Computed values

At the LAK on r2SCAN geometries level, an O atom (bonded to 2 In and 1 Zn; 3.45 Å from the defect) at an O vacancy holding two H (charge +2; as one H on metal and a hydroxyl; the missing O was bonded to 1 In, 1 Ga and 2 Zn; nearest metals Ga at 1.8 Å, Zn at 2.1 Å, In at 2.5 Å, Zn at 2.9 Å and Zn at 3.5 Å) in amorphous oxide with a metal composition of In:Ga:Zn = 4:2:3 (remark: such values missed their lab check; a learned potential made the glass) shows a ¹⁷O quadrupolar coupling constant C_Q of -3.72 MHz.